Computed values

According to HSE06 with spin-orbit coupling where it matters, at 300 K, half-Heusler TiNiSn (F-43m) has a density-of-states mass of the electrons in HSE06 of 1.53 mₑ.